- ordered Ni$_3$Si$_{0.5}$Ge$_{0.5}$ (#225): r2SCAN+rVV10 calculated energy gap 0.00 eV
- Sr$_4$CdInSnSi (#8): HSE06 hybrid DFT calculated energy gap 0.00 eV
- Co$_2$WSi$_2$ (#139): r2SCAN meta-GGA calculated energy gap 0.00 eV
- TiNbSb (#129): HSE06 hybrid DFT calculated energy gap 0.00 eV
- CoPtNi$_2$Al$_2$ (#99): HSE06 hybrid DFT calculated energy gap 0.00 eV
- Nb6VPd (I4/mmm), (100) surface, 4.6 Å film: HSE06 hybrid DFT calculated energy gap 0.00 eV
- Sr7Ca3 (P-1): HSE12s calculated energy gap 0.00 eV
- (110) AuSn surface (#123), slab thickness = 9.7 Å: r2SCAN meta-GGA calculated energy gap 0.00 eV [experiment: bulk AuSn (B8_1, P63/mmc): band gap 0 eV (a metal, no gap)]
- (100) Cd$_2$HgS$_3$ surface (#36), slab thickness = 6.2 Å: PBEsol+D3 calculated energy gap 1.82 eV
- (11-20) Ni$_3$GeSi surface (#187), slab thickness = 11.4 Å: HSE06 hybrid DFT calculated energy gap 0.00 eV
- SnBiSe3 (P21/m): TM calculated energy gap 0.00 eV
- (110) Pt$_4$Au$_5$ surface (#139), slab thickness = 12.1 Å: HSE06 hybrid DFT calculated energy gap 0.00 eV